Simulation summary

## Ga3Al2P3Sb2 (100) (Imm2), 8.1 Å slab
HISS results
ionization energy: 5.83 eV

## In2SeS (Pmn21), (110) surface, 11.4 Å film
r2SCAN results
ionization energy: 5.77 eV

## Sb4S2SeTe3 (Cm), sheet, 2 layers
r2SCAN+D3(BJ) results
remark: doubtful
ionization energy: 5.99 eV

## In4GaPAs4 (010) (Cm), 4.2 Å slab
HISS results
ionization energy: 5.83 eV

## ScInMnSe3 (110) (Cmcm), 11.1 Å slab
HSE06 results
remark: not the ground state
ionization energy: 4.81 eV

## CdBr2 (cadmium bromide), ultrathin sheet
HSE06 results
ionization energy: 8.11 eV

## Sr2SnS3 (C2/c), (001) surface, 15.9 Å film
r2SCAN+rVV10 results
ionization energy: 3.68 eV

## TiSn3S2Se6, point defect Te_S (next to 2 Sn and 1 Ti) in a sheet, with 25% tellurium
AM05 results
remark: doubtful
ionization energy: 5.83 eV

## MgSc2SnO6, film, in (10-10) orientation,, around 9 Å in thickness, indices relative to the ordered structure's axes, outermost Sc exchanged for In
LDA results
ionization energy: 6.25 eV

## Hf2Sn3Se10 (C2/m), ultrathin sheet, 2-layer stack
HSE06+D3(BJ) results
ionization energy: 6.36 eV

## InHBr (001) (C2/m), 17.9 Å slab
r2SCAN results
ionization energy: 5.55 eV

## RbMgCrF6 (11-20) (P312), 7.8 Å slab
PBEsol+U results
ionization energy: 7.08 eV

## orthorhombic BeSiN2 (Pna21), (010) surface, 11.5 Å film
HSE12s results
ionization energy: 7.29 eV

## SrBe2N2 (100) (I4/mcm), 11.2 Å slab
HSE06 results
ionization energy: 5.29 eV

## CaLaAgTe3 (010) (P21/m), 8.7 Å slab
PBEsol results
ionization energy: 4.87 eV

## K4ZnSb2 (10-10) (R-3m), 8.6 Å slab
r2SCAN+D3(BJ) results
ionization energy: 2.34 eV

## Y2PtSi (010) (Amm2), 4.0 Å slab
rev-vdW-DF2 results
ionization energy: 2.46 eV

## WSTe, neutral point defect V_W (12-fold site) in a sheet, simulation box of 36 atoms
vdW-DF-cx results
ionization energy: 4.79 eV

## K3NbSe2Te2 (110) (Fmm2), 16.2 Å slab
r2SCAN results
ionization energy: 5.36 eV

## SbAsTe3 (Pnma), ultrathin sheet, 3-layer stack
PBEsol+D3 results
ionization energy: 4.59 eV

## In3GaSe3S (Pm), ultrathin sheet, layer number N = 1
HSE06+D3(BJ) results
remark: doubtful
ionization energy: 6.40 eV

## BaTa2O6 (C2/m), (010) surface, 7.8 Å film
HSE06 results
ionization energy: 7.18 eV

## Hg2Zn3Se2Te3 (R3m), (11-20) surface, 4.3 Å film
LDA results
ionization energy: 5.55 eV

## Al5PAsSb3 (010) (Imm2), 8.4 Å slab
LDA results
ionization energy: 5.02 eV